{"compound": "H⁺ fragment ion production via e⁻ + SiHBr2 → SiBr2 + H⁺ + 2e⁻ in the gas phase", "method": "CCSD(T)//ωB97X-D3(BJ)", "remark": "not checked against measurements", "thermodynamic energy threshold E_thr at 0 K [eV]": 15.61}
{"compound": "first intermediate in the aqueous cleavage of the Si-O bond of Si(NH2)(OH)2-OSiH3 (a cluster model of silicon oxynitride) by water (helped by H3PO4)", "system": "3 further explicit waters, etchant at 1 mol/L, associative path; at this point: adduct", "method": "ωB97M-V/SMD//B3LYP-D4", "Wiberg index of the scissile Si–O bond to the leaving group": 0.69, "q_IAO(central Si) [e]": 1.87, "charge of the departing O atom in the intrinsic atomic orbital basis [e]": -1.02}
{"compound": "α-cristobalite SiO2(101) with 4.9 single silanols per nm²", "system": "Hf atom (in C9H23HfN3; bonded to 3 N, and to 2 O of the surface) of the adsorbed product of the step O-Hf(NEtMe)3* + H → O-Hf(NEtMe)2(NMeCHMe)* + H2 (earlier: Hf(NEtMe)4 binds at O-H and loses NEtMe as HNEtMe), coverage 0.61 per nm²", "method": "HSE06 ΔSCF on r2SCAN+rVV10 geometries", "remark": "not checked against measurements; the product may have lower forms; less sure for a transition metal in a compound", "ΔEB(Hf 4f7/2) relative to Hf with 4 N nearest neighbors in gas-phase Hf(NEtMe)4 [eV]": 0.46}
{"compound": "amorphous In-Ga-Zn oxide (In:Ga:Zn = 2:1:2)", "system": "O atom (bonded to 2 In and 2 Zn; 2.86 Å from the defect) at interstitial H (charge +1; as a hydroxyl; nearest metals In at 2.5 Å, Ga at 2.7 Å, In at 2.7 Å, In at 2.9 Å and Ga at 2.9 Å)", "method": "HSE06 on r2SCAN geometries", "remark": "such values missed their lab check; a learned potential made the glass", "¹⁷O C_Q [MHz]": -2.93}
{"compound": "β-Si3N4(0001) with 6.0 NH2 and 6.0 NH per nm²", "system": "band of the symmetric N-H stretch of weakly hydrogen-bonded NH2 bonded to Si (7 modes per cell) at the reacting site before the step N-H* + MoF6 → N-MoF5* + HF, 1.5 nm² cell", "method": "r2SCAN+rVV10", "remark": "not checked against measurements", "out-of-plane IR intensity per cell [km/mol]": 0.0}
{"compound": "amorphous HfO2 surface with an OH density of 6.7 nm⁻²", "system": "reaction O-H* + Hf(NEtMe)4 → O-Hf(NEtMe)3* + HNEtMe (Hf(NEtMe)4 = tetrakis(ethylmethylamido)hafnium) at a full inhibitor layer of bis(dimethylamino)dimethylsilane (bound by SiMe2(NMe2)2 + H* → SiC4H12N* + C2H7N; 1.7 per nm²), less one molecule per cell,, slab cell with a surface area of 1.19 nm²", "method": "HSE06-D3(BJ)//r2SCAN+rVV10", "remark": "not checked against measurements; crowded by its periodic images; one patch of a glass that a learned potential made; other bonds change too", "activation barrier relative to the adsorbed state [eV]": 0.13}
{"compound": "amorphous form of Ga2O3", "system": "O atom (neighbours Ga at 1.85 Å (which has 4 O), Ga at 1.88 Å (4 O), Ga at 2.08 Å (5 O); 2.62 Å from the defect) at an O vacancy holding one H (charge 0; as H on metal; the missing O was bonded to 3 Ga; nearest metals Ga at 1.7 Å, Ga at 1.8 Å, Ga at 2.1 Å, Ga at 3.4 Å and Ga at 3.4 Å)", "method": "HSE06 on r2SCAN geometries", "remark": "not checked against measurements; a learned potential made the glass; this form is never the stable one in HSE06", "contact hyperfine parameter for O-17 [MHz]": -24.8, "¹⁷O HFC tensor principal value of least magnitude [MHz]": -19.0, "intermediate-magnitude principal value of the ¹⁷O hyperfine tensor [MHz]": -19.1, "largest-magnitude principal value of the ¹⁷O hyperfine tensor [MHz]": -36.3}
{"compound": "reaction ZrBr3* → ZrBr2* + Br* on Si-terminated ZrSi2(021) (axes c < a < b)", "method": "harmonic transition-state theory on r2SCAN+rVV10//rev-vdW-DF2", "remark": "the same calculation in rev-vdW-DF2 missed its lab check on barriers", "200 °C forward rate constant, log10(k/s⁻¹)": 4.6, "300 °C forward rate constant, log10(k/s⁻¹)": 6.0, "400 °C forward rate constant, log10(k/s⁻¹)": 7.0, "log10 of the site-normalized backward rate constant in s⁻¹ at unit coverages, 300 °C": 4.7}
{"compound": "aqueous GaCl2(H2O)-NH2 + HCl reaction (Ga–N cleavage, GaN cluster model)", "system": "with 3 extra waters treated explicitly, 1 mol L⁻¹ preassembled etchant, metal first coordinates the incoming group", "method": "ωB97M-V/SMD//B3LYP-D4", "remark": "this method missed its lab check; includes the metal's uptake of water; the metal may hold too few waters", "ΔG(separated reactants → reactant complex) at 25 °C [kJ mol⁻¹]": -6.9, "ΔG of TS1 for Ga-Cl bond formation at 25 °C with respect to the separate reactants [kJ mol⁻¹]": 14.6, "Gibbs free energy change from the separated reactants to the bond-intact intermediate bearing a new non-water ligand on the metal center at 25 °C [kJ mol⁻¹]": -14.2, "free energy of the second transition state (Ga–N bond breaking and hydrogen transfer) with respect to the isolated reactants at 25 °C [kJ mol⁻¹]": 35.4, "ΔGPC relative to isolated reactants (T = 25 °C) [kJ mol⁻¹]": -29.6}
{"compound": "7 at.% F-doped silica glass (SiOF) modeled as Si36F8O68", "system": "reaction Si-F + HBr → Si-Br + HF of one molecule with one Si-F bond, at one 1.58 Å bond picked for a low product, with the attacked Si bonded to 1 F and 3 O, and the leaving F to 1 Si, in the product", "method": "r2SCAN+rVV10", "remark": "the glass is a bond-switching model", "atoms-in-molecules (AIM) charge on the Si undergoing attack [e]": 3.16, "Bader charge of the bromine from the molecule [e]": -0.69}
{"compound": "gas-phase dissociative electron attachment e⁻ + Me2CO → CH3CO⁻ + CH3", "system": "parent molecule: acetone", "method": "CCSD(T)//ωB97X-D3(BJ)", "remark": "not checked against measurements", "thermodynamic energy threshold E_thr at 0 K [eV]": 3.13}
{"compound": "Pd4 Sc5 Si6", "space_group": "#71", "system": "r²SCAN geometry, a < b < c setting", "method": "DFT (r2SCAN)", "product of bulk resistivity and electron mean free path for current along a, with constant mean free path [×10⁻¹⁶ Ω m²]": 23.6, "resistivity–mean free path product for transport along b, constant-λ approximation [×10⁻¹⁶ Ω m²]": 40.3, "ρ₀λ product along c (constant mean free path approximation) [×10⁻¹⁶ Ω m²]": 61.7, "ρ×λ figure of merit (constant mean free path, from the isotropic average of the conductivity tensor) [×10⁻¹⁶ Ω m²]": 36.0}